HSE06 run on monoclinic NbAl6 in C2/m, -1.6% uniaxial strain along [001] finished: computed bandgap energy = 0.00 eV
LDA run on triclinic C6H12N2S4 in P-1 finished: computed bandgap energy = 0.29 eV
HSE06@PBE run on rhombohedral ZnHfSe3 in R-3, at 6 GPa finished: computed bandgap energy = 1.31 eV
HSE06 run on orthorhombic Na2CdBr4 in Cmmm finished: computed bandgap energy = 4.39 eV
PBEsol+DMFT run on MnGa2Al6 in P-62m, -1% uniaxial strain along [0001] finished: computed bandgap energy = 0.00 eV
HSE06+D3(BJ) run on monoclinic C7H3IN4 in P21, at 1.5 GPa finished: computed bandgap energy = 3.28 eV
r2SCAN run on C18H16N2O4 in P-1 finished: computed bandgap energy = 2.81 eV
B1WC run on triclinic AgGaSO in P1, P1 order with 55% unlike pairs (remark: doubtful: a label or description may not fit the structure that was computed) finished: computed bandgap energy = 1.67 eV
rSCAN run on hexagonal Nb2VC in P63/mmc finished: computed bandgap energy = 0.00 eV
r2SCAN+rVV10 run on triclinic PdSe5SF2 in P1 finished: computed bandgap energy = 0.99 eV
HSE06 run on monoclinic Ta5W2 in C2/m finished: computed bandgap energy = 0.00 eV
DD-r2SCANH run on Na2SnF6 in P-31m finished: computed bandgap energy = 11.64 eV